Simulation summary

Within vdW-DF3-opt1, Ca3 Cu7 Mg1 Zn1 (space group #166) (R-3m-type order, 100% pairs of dissimilar atoms) (remark: doubtful: it includes the strain energy of another functional's geometry) is found to have an energy per atom referenced to the R3m atomic arrangement of 0.505 meV atom⁻¹.

Within DFT (LDA), Mo3WSe8 (space group Pm) (remark: doubtful: it includes the strain energy of another functional's geometry) is found to have an energy per atom referenced to the R3m atomic arrangement of 0.356 meV atom⁻¹.

Al1 Ga3 N3 P1 (space group #44) (Cm-type order, 42% pairs of dissimilar atoms) was studied in DFT-PBEsol, where its energy per atom referenced to the R3m atomic arrangement equals 22.66 meV atom⁻¹.

Within hybrid DFT (HSE06), BeZn3TeS3 (space group Ima2) (remark: doubtful: it includes the strain energy of another functional's geometry) is found to have an energy per atom referenced to the R3m atomic arrangement of 8.415 meV atom⁻¹.